First-principles data

Ti5MoZn4 (P4/mmm) was studied in hybrid DFT (HSE06), where its theoretical energy gap equals 0.0 eV.

Within optPBE-vdW, the tetragonal ScNaK2F6 (1 0 0) surface (I4/m) (8.9 Å slab) is found to have an E_vac − E_VBM of 7.0 eV.

Within DFT (r2SCAN), cubic PtCaSi (P2_13) is found to have an electronic density of states near the Fermi level (within about 0.4 eV) of 0.246 states/eV per atom.

monoclinic MgSr8Ba2 (C2/m) was studied in DFT (PBEsol) (remark: without LO-TO splitting), where its highest optical phonon frequency at Γ equals 115 1/cm.

Within hybrid DFT (HSE06), the tetragonal Ag4RhSc5 (1 0 1) surface (P4/mmm) (9.7 Å slab) is found to have a work function Φ of 3.6 eV.

hexagonal PdHfGe (P6_3mc) was studied in BEEF-vdW, where its electronic density of states near the Fermi level (within about 0.4 eV) equals 0.285 states/eV per atom.

A neutral Ca vacancy (site 1 of 2) in KCa2O6I (R3) (40-atom cell) was studied in DFT (PBEsol), where its net μ_spin per cell equals 2 μ_B and its largest local magnetic moment (spin contribution) equals 0.293 μ_B.

monoclinic Pd2Ca2TeSeO12 (C2) was studied in DFT (PBEsol), where its speed of sound (shear waves, polycrystal) equals 3.260 km s⁻¹ and its Debye temperature from elastic constants equals 467.0 K.

monoclinic ordered HfSe0.5Te1.5 (Pm) was studied in vdW-DF3-opt2, where its electronic density of states near the Fermi level (within about 0.2 eV) equals 0.188 states/eV per atom.

Within DFT (r2SCAN), the trigonal MnNaRb2H6 (11-20) surface (P-3m1) (5.9 Å slab) is found to have a γ_surf of 0.3 J/m².

Hafnium substituting for titanium in GaTi2N MAX phase (on 1 of 16 sublattice sites) was studied in hybrid DFT (HSE06), where its electronic density of states near the Fermi level (within about 0.4 eV) equals 0.312 states/eV per atom.

The (110) surface of RhZnSn (F-43m) (10.7 Å film) was studied in DFT (LDA) (remark: doubtful), where its electronic density of states near the Fermi level (within about 0.2 eV) equals 0.517 states/eV per atom.